ordered MoSe<sub>0.5</sub>Te<sub>1.5</sub> (space group #6) (under biaxial strain of +1% in the (001) plane) was studied in r²SCAN+D3(BJ), where its longest Mo bond length in the first coordination shell equals 2.908 angstrom and its strain perpendicular to the (001) plane equals -1.298 %.

ordered W<sub>0.5</sub>Mo<sub>0.5</sub>O<sub>3</sub> (space group #38) (uniaxial strain ε = +1.5% along [010]) was studied in PBE, where its longest Mo bond length in the first coordination shell equals 1.899 angstrom and its average strain perpendicular to the loading direction equals -0.418 %.

Ga<sub>4</sub>Mo (space group #71) (under 8 GPa) was studied in PBEsol, where its longest Mo bond length in the first coordination shell equals 2.794 angstrom and its volumetric strain equals -5.952 %.

WMoSeTe3 (space group Pm) (+1% biaxial strain in the (001) plane) was studied in PBE+D3(BJ), where its longest Mo bond length in the first coordination shell equals 2.987 angstrom and its strain perpendicular to the (001) plane equals -1.215 %.

Within PBE+D3(BJ), ordered W<sub>0.5</sub>Mo<sub>0.5</sub>SSe (space group #6) (under biaxial strain of -1.5% in the (001) plane) is found to have a longest Mo bond length in the first coordination shell of 2.514 angstrom and a strain perpendicular to the (001) plane of 0.847 %.

Within PBE+D3(BJ), ordered W<sub>0.5</sub>Mo<sub>0.5</sub>Se<sub>2</sub> (space group #51) is found to have a longest Mo bond length in the first coordination shell of 2.532 angstrom.

AgMo<sub>4</sub> (space group #69) was studied in PBE, where its longest Mo bond length in the first coordination shell equals 3.284 angstrom.

A sheet of MoO3 (+0.5% biaxial strain in its plane) was studied in PBEsol (remark: doubtful), where its longest Mo bond length in the first coordination shell equals 2.136 angstrom.

Within PBEsol, ordered W<sub>0.5</sub>Mo<sub>0.5</sub> (space group #40) is found to have a longest Mo bond length in the first coordination shell of 3.083 angstrom.

W3MoSi8 (space group P2/m) (+3% biaxial strain in the (010) plane) was studied in r2SCAN, where its longest Mo bond length in the first coordination shell equals 2.704 angstrom and its strain perpendicular to the (010) plane equals -1.004 %.

Within PBE+D3(BJ), TaMoAs2I2 (space group Cm) (-1% uniaxial strain along [010]) is found to have a longest Mo bond length in the first coordination shell of 2.777 angstrom and an average strain perpendicular to the loading direction of 0.174 %.

Mo<sub>2</sub>W (space group #69) (under biaxial strain of +2% in the (100) plane) was studied in PBE, where its longest Mo bond length in the first coordination shell equals 2.774 angstrom and its strain perpendicular to the (100) plane equals -1.339 %.

Within r2SCAN, RhRu<sub>3</sub>Mo<sub>2</sub>W<sub>2</sub> (space group #6) (uniaxial strain ε = -1.2% along [100]) is found to have a longest Mo bond length in the first coordination shell of 2.774 angstrom and an average strain perpendicular to the loading direction of 0.404 %.

Within PBE+D3(BJ), VMoW<sub>2</sub>S<sub>8</sub> (space group #25) (uniaxial strain ε = +1% along [001]) is found to have a longest Mo bond length in the first coordination shell of 2.392 angstrom and an average strain perpendicular to the loading direction of -0.163 %.

Mo<sub>3</sub>PtTe<sub>8</sub> (space group #25) (under biaxial strain of -0.75% in the (010) plane) was studied in rVV10, where its longest Mo bond length in the first coordination shell equals 3.083 angstrom and its strain perpendicular to the (010) plane equals 0.650 %.

ordered NbW<sub>0.5</sub>Mo<sub>0.5</sub> (space group #35) (uniaxial strain ε = -0.8% along [100]) was studied in PBE, where its longest Mo bond length in the first coordination shell equals 3.234 angstrom and its average strain perpendicular to the loading direction equals 0.250 %.

MoW<sub>5</sub>N<sub>6</sub> (space group #44) (under biaxial strain of +1.5% in the (001) plane) was studied in r2SCAN, where its longest Mo bond length in the first coordination shell equals 2.577 angstrom and its strain perpendicular to the (001) plane equals -0.871 %.

ReMo (space group #35) (under 6 GPa) was studied in PBE, where its longest Mo bond length in the first coordination shell equals 2.722 angstrom and its volumetric strain equals -1.841 %.

Within PBEsol, CrMo<sub>3</sub>CN<sub>3</sub> (space group #6) (under 1.5 GPa) is found to have a longest Mo bond length in the first coordination shell of 2.179 angstrom and a volumetric strain of -0.394 %.

ordered W<sub>0.75</sub>Mo<sub>0.25</sub>SeTe (space group #8) (under biaxial strain of +0.8% in the (100) plane) was studied in PBE+D3(BJ), where its longest Mo bond length in the first coordination shell equals 2.707 angstrom and its strain perpendicular to the (100) plane equals -0.342 %.

ordered W<sub>0.25</sub>Mo<sub>0.75</sub>S<sub>2</sub> (space group #44) (under biaxial strain of +3% in the (010) plane) was studied in PBE+D3(BJ), where its longest Mo bond length in the first coordination shell equals 2.431 angstrom and its strain perpendicular to the (010) plane equals -0.955 %.

WMoCSi (space group Pmm2) (+0.5% biaxial strain in the (100) plane) was studied in PBE, where its longest Mo bond length in the first coordination shell equals 2.504 angstrom and its strain perpendicular to the (100) plane equals -0.461 %.

Mo<sub>2</sub>W<sub>2</sub>NbSi<sub>10</sub> (space group #69) was studied in PBEsol, where its longest Mo bond length in the first coordination shell equals 2.638 angstrom.

Within PBE, Nb3Mo2CN4 (space group Amm2) (+1.5% biaxial strain in the (001) plane) is found to have a longest Mo bond length in the first coordination shell of 2.237 angstrom and a strain perpendicular to the (001) plane of -0.800 %.